DFT results

- ZrO2 [P42/nmc], Al on Zr's site, with the pure elements as reservoirs: DFT-HSE06 (remark: a hybrid suits this metal reservoir poorly; not checked against measurements) defect formation energy E^f for a mid-gap Fermi level 3.20 eV, ground-state defect charge for E_F − E_V = E_g/2 -1 e, formation energy in the +1 charge state with the Fermi level at the valence band maximum 2.88 eV, formation energy in the -1 charge state with the Fermi level at the valence band maximum 6.07 eV
- a-InGaZnO (In:Ga:Zn = 1:2:1), O atom (bonded to 1 In, 2 Ga and 1 Zn; 3.02 Å from the defect) at interstitial H (charge +1; as a hydroxyl; nearest metals Zn at 2.4 Å, Zn at 2.5 Å, Zn at 2.7 Å, Ga at 3.1 Å and Ga at 3.1 Å): LAK on r2SCAN geometries (remark: such values missed their lab check; a learned potential made the glass) ¹⁷O quadrupole coupling constant (C_Q) -0.52 MHz
- lone Co adatom on Co(0001) precovered with 0.25 ML of S: r2SCAN+rVV10 (remark: this method missed its lab check on metal adatoms; the added element's arrangement is assumed) adsorption energy relative to the free atom (negative = bound) -4.557 eV
- model SiOCH: methylated a-SiO₂, 2.8 Si-CH₃ nm⁻², 1.4 OH nm⁻², reaction O-[C3H9Si]* + AlEt3 → O-AlEt2* + [C3H9Si]Et (AlEt3 = triethylaluminium) at a full inhibitor layer of (dimethylamino)trimethylsilane (bound by SiMe3(NMe2) + H* → SiC3H9* + C2H7N; 0.7 per nm²), 1.45 nm² periodic slab model: r2SCAN+rVV10 (remark: one patch of a glass that a learned potential made; the slab may have a lower form) reacting Si-C distance at the transition state 2.53 Å, reacting Al-O distance at the transition state 1.90 Å, reacting Si-O distance at the transition state 1.96 Å, reacting Al-C distance at the transition state 2.04 Å
- gaseous BH2Ph⁻, doublet, anion of: phenylborane: ωB97X-D3(BJ) energy of zero-point vibrations 2.962 eV
- monoclinic hafnia, substitutional Li impurity at the Hf site (Li_{Hf}), total magnetic moment 2 μB for q = +1 and 1 μB for q = 0: HISS (remark: the same atoms are lower as another defect; this method missed its lab check) (0/+) thermodynamic transition level above the valence band edge 1.17 eV, (0/+) thermodynamic transition level below the conduction band edge 5.41 eV
- a-InGaZnO (In:Ga:Zn = 2:3:1), O atom (bonded to 4 In; 2.94 Å from the defect) at an O vacancy (charge 0; the missing O was bonded to 2 In, 1 Ga and 1 Zn; nearest metals Ga at 1.6 Å, In at 1.7 Å, Zn at 2.1 Å, In at 2.5 Å and In at 3.5 Å): HSE06 on r2SCAN geometries (remark: such values missed their lab check; a learned potential made the glass) ¹⁷O quadrupole coupling constant (C_Q) -2.38 MHz
- SF4 adsorbed on bare Rh(111), coverage 1.01 per nm², intact: rev-vdW-DF2 (remark: the same calculation in r2SCAN+rVV10 missed its lab check) binding energy to the surface (negative if bound) -1.09 eV
- two-atom system of uncharged H and Ir in free space, lowest state found, impact parameter b = 0, vs. E_cm: scalar-relativistic MP2 (remark: not checked against measurements; lacks spin-orbit coupling, which matters here) minimum internuclear distance at a collision energy of 1 eV 1.092 Å, minimum internuclear distance at a collision energy of 3 eV 1.034 Å, minimum internuclear distance at a collision energy of 10 eV 0.909 Å, minimum internuclear distance at a collision energy of 30 eV 0.743 Å, minimum internuclear distance at a collision energy of 100 eV 0.543 Å
- CF4 adsorbed on bare rutile SnO2(110), coverage 0.78 per nm², intact: HSE06-D3//r2SCAN+rVV10 (remark: not checked against measurements; depends on the slab's thickness) binding energy to the surface (negative if bound) -0.32 eV
- added fluorine atom in amorphous Ta₂N, averaged over cells, 50% occupancy of the most stable site in equilibrium with ideal F₂ gas: PBEsol on rescaled r2SCAN geometries (remark: not checked against measurements; a cell of the glass isn't fully settled; a most stable site has a host atom moved to another place, and a lower one may have been missed; a learned potential made the glass) log10 gas pressure (bar, 25 °C) -112.5, log10 gas pressure (bar, 100 °C) -88.1, log10 gas pressure (bar, 400 °C) -45.2
- oxygen vacancy with incorporated chlorine near the interface of amorphous SiO₂ on amorphous InGaZnO₄, model 2, 1.3 Å from interface 2 on the amorphous InGaZnO₄ side: DFT-r2SCAN (remark: one site in one model; a lower structure may be missing; not checked against measurements) reaction energy of passivation with Cl₂ as the atomic reservoir, E_F at midgap of amorphous InGaZnO₄ (negative if exothermic) -0.95 eV, passivation reaction energy with HCl as source and 1/2 H₂ as by-product, E_F at mid-gap of amorphous InGaZnO₄ (negative if exothermic) 0.02 eV
- wurtzite-structure GaN with 8.33% of its cation sites occupied by In, (0001) growth plane, -2% biaxial strain, one quasi-random Ga₄₄In₄N₄₈ simulation cell, free of domain walls: DFT (LDA) (remark: not checked against measurements) piezoelectric stress coefficient e33 0.65 C m⁻², piezoelectric stress coefficient e31 -0.68 C m⁻², piezoelectric stress coefficient e15 -0.44 C m⁻², effective thin-film piezoelectric coefficient e31,f -0.85 C m⁻²
- amorphous indium-zinc oxide (1:3 In:Zn), O atom (bonded to 2 In and 2 Zn; 3.36 Å from the defect) at an O vacancy (charge 0; the missing O was bonded to 4 Zn; nearest metals Zn at 1.5 Å, Zn at 1.9 Å, Zn at 2.2 Å, Zn at 2.3 Å and Zn at 3.3 Å): DFT-r2SCAN (remark: such values missed their lab check; a learned potential made the glass; includes a lasting rearrangement of the glass) ¹⁷O quadrupole coupling constant (C_Q) 2.44 MHz, quadrupolar asymmetry parameter η_Q 0.65
- amorphous indium-gallium oxide (1:1 In:Ga), O atom (bonded to 3 In and 1 Ga; 2.91 Å from the defect) at an O vacancy holding two H (charge 0; as two H on metals; the missing O was bonded to 1 In and 2 Ga; nearest metals Ga at 1.8 Å, In at 2.1 Å, Ga at 2.9 Å, Ga at 3.0 Å and Ga at 3.3 Å): HSE06 on r2SCAN geometries (remark: such values missed their lab check; a learned potential made the glass; includes a lasting rearrangement of the glass) ¹⁷O quadrupole coupling constant (C_Q) -2.55 MHz
- N on O's site in amorphous In-Ga-Zn oxide (In:Ga:Zn = 2:2:1), mean over 3 sites with 2 In + 1 Ga around the replaced O: DFT-HSE06 (remark: a learned potential made the glass; not checked against measurements, and a related check on crystals missed; the RPA puts such levels lower in energy) (-/+) thermodynamic transition level below the conduction band edge 0.88 eV
- gas-phase dissociative ionization e⁻ + Mo(EtCp)2H → Mo(EtCp)2 + H⁺ + 2 e⁻: ωB97M-V//ωB97X-D3(BJ) (remark: not checked against measurements) reaction threshold energy from thermochemistry at 0 K 16.09 eV
- a-InGaZnO (In:Ga:Zn = 1:4:1), O atom (of a hydroxyl; neighbours Ga at 1.94 Å (which has 5 O), In at 2.09 Å (5 O); H at 0.987 Å; 0.99 Å from the defect) at interstitial H (charge +1; as a hydroxyl; nearest metals Ga at 2.4 Å, Ga at 2.6 Å, In at 2.6 Å, Ga at 2.8 Å and Ga at 2.9 Å): r2SCAN ΔSCF (remark: a learned potential made the glass; includes a lasting rearrangement of the glass; without the cell's charged background, about 0.2 eV higher per unit of positive charge) O 1s XPS binding energy shift vs. the mean over O atoms in the defect-free film 0.83 eV
- HI* dissociation to H* and I* on the Al/Rh-terminated RhAl(110) surface: r2SCAN+rVV10//rev-vdW-DF2 (remark: not checked against measurements) ΔE of reaction with adsorbates at infinite separation -2.03 eV
- Si(111), with one H on each top Si atom, after adsorbing 5.2 H per nm², removal of one surface atom as SiH2(g), 1.15 nm² cell: rev-vdW-DF2//r2SCAN+rVV10 (remark: not checked against measurements; a rebuilt layer, which a real surface needn't reach; an upper bound) removal energy at the easiest site found, with any ligands taken from the surface 2.78 eV
- SiO₂/Si(001) interface at a compressive biaxial strain of 1.5%, O atom (bonded to 2 Si at 1.61 Å with an angle of 142°; 5.8 Å into the amorphous SiO2 from the interface) in a stack: DFT-HSE06 (remark: one small model of the interface) ground-state IAO charge of O -0.93 e
- a-Si₃N₄ slab terminated by NH₂ (4.3 nm⁻²) and NH (4.3 nm⁻²), reaction [C2H3O2]* + Hf(NMe2)4 → NMe2* + [C2H3O2]Hf(NMe2)3 (Hf(NMe2)4 = tetrakis(dimethylamido)hafnium) at a full inhibitor layer of acetic acid (bound by AcOH + NH2* → C2H3O2* + NH3; 4.3 per nm²), less one molecule per cell,, 1.16 nm² periodic slab model: ωB97M-V//r2SCAN+rVV10 (remark: not checked against measurements; its edge-sharing tetrahedra may be unusually reactive; one patch of a glass that a learned potential made; the slab has a lower form) energy change of reaction from isolated reactants to adsorbed products -1.91 eV
- transfer of one CH₃ group from adsorbed Al(Me-amd)(CH₃)₂ to the Al/Co-terminated CoAl(110) surface to leave adsorbed Al(Me-amd)(CH₃), Me-amd: N,N'-dimethylacetamidinate: harmonic transition-state theory on optB88-vdW//rev-vdW-DF2 (remark: the same calculation in rev-vdW-DF2 missed its lab check on barriers) log10 of the backward rate constant in site⁻¹ s⁻¹ at 300 °C and unit coverages 8.0, log10 of the reactive uptake coefficient per gas-surface collision at T = 300 °C 0.0
- tetragonal SnO₂ (P42/mnm) with 4.17% of the Sn atoms replaced by Sb (1.1×10²¹ cm⁻³), periodic dopants in the neutral charge state, lattice vectors of the r2SCAN-relaxed undoped host, spin-orbit effects omitted: TASK on r2SCAN geometries (remark: the same calculation in HSE06 missed its lab check) m_opt,∥c (undoped host, RBA, matched electron concentration) 0.366 m₀, optical effective mass perpendicular to the c axis (undoped host, rigid bands, same electron concentration) 0.442 m₀
- bare TiN(100), C atom (bonded to 3 H and Si; one of 2 alike) of intact adsorbed SiMe2(NMe2)2, coverage 0.86 per nm²: PBEsol ΔSCF on r2SCAN+rVV10 geometries (remark: its lab check passed, but had no case like this; the hole is probably overscreened in this small cell) C 1s core-level binding energy relative to E_F (calibrated against one experimental peak) 285.77 eV
- bare CoSi2(111), ending in a Si-Co-Si trilayer, N atom (in C2H6N; bonded to 2 C, and to Si of the surface) of reacted Ta(NMe2)5 (split into C8H24N4Ta (on Co and Si) and C2H6N (on Si)), coverage 0.91 per nm²: r2SCAN on r2SCAN+rVV10 geometries (remark: other products may be lower) N Bader charge (ground state) -1.51 e, Bader charge on N in the core-hole state, including the charge of the hole -1.33 e, core-hole-induced increase in the adsorbate's Bader electron count (overestimates CT) 0.50
- amorphous indium-zinc oxide (5:1 In:Zn), In atom (bonded to 4 O; to 6 O without the defect; 2.73 Å from the defect) at an O vacancy (charge +2; the missing O was bonded to 3 In and 1 Zn; nearest metals Zn at 2.5 Å, In at 2.6 Å, In at 2.7 Å, In at 2.7 Å and In at 3.0 Å): LAK on r2SCAN geometries (remark: such values missed their lab check, which had only other elements; a learned potential made the glass; the sign means little, as η is near 1) indium-115 quadrupolar coupling C_Q 313 MHz
- phosphosilicate glass with one P to eight Si (modelled as Si32P4O74), reaction Si-O + HCl → Si-Cl + H-O of one molecule with one Si-O bond, at one 1.63 Å bond picked for a low product, with the attacked Si bonded to 4 O, and the leaving O to 2 Si at an angle of 137° to the bond: r2SCAN on r2SCAN+rVV10 geometries (remark: not checked against measurements; the glass is a bond-switching model; the starting state may be no true minimum) pre-reaction complex (PRC) formation energy from the free gas molecule and the empty glass host -0.17 eV
- Σ3 ATGB with boundary planes (111̄) and (1̄1̄5) and tilt axis [11̄0] in cubic rock-salt MgO: DFT-r2SCAN (remark: from thin grains and few k-points, so it can be tenths of an eV off; the two grains' band edges are offset, which narrows the gap) theoretical forbidden gap 3.47 eV
- 4H-silicon carbide, N–P defect pair (N_{C}–P_{C}), 4H polytype, charge +1, spin 1/2, on the hexagonal site of C and the hexagonal site of C, about C1 symmetry, nucleus: Si with 2 C at 1.85 Å, 1 N at 1.88 Å and 1 P at 2.20 Å, with the most spin: DD-PBE0 on HSE06 geometries (remark: sensitive to the k-mesh; the isotropic part lacks core polarization) isotropic ²⁹Si hyperfine parameter A_iso -84.9 MHz, ²⁹Si dipolar hyperfine coupling T (A∥ = a_iso + 2T) -23.5 MHz
- Cu2O(100) with 5.6 bridging OH per nm² (a model of copper's native oxide), H2O adsorbed on a full inhibitor layer of (dimethylamino)trimethylsilane (bound by SiMe3(NMe2) + H* → SiC3H9* + C2H7N; 2.8 per nm²), 1.43 nm² cell: rev-vdW-DF2//r2SCAN+rVV10 (remark: r2SCAN+rVV10 missed its lab check on layers' densities and losses) molecular E_ads, negative for exothermic adsorption -0.11 eV
- two-atom system of uncharged Be and Zr in free space, lowest-lying state found, unrestricted orbitals: scalar-relativistic r2SCAN ⟨S²⟩ value at R = 0.1 Å 6.00, ⟨S²⟩ value at R = 0.125 Å 2.00, ⟨S²⟩ value at R = 0.15 Å 2.00, ⟨S²⟩ value at R = 0.2 Å 1.00, ⟨S²⟩ value at R = 0.25 Å 2.00, ⟨S²⟩ value at R = 0.3 Å 2.00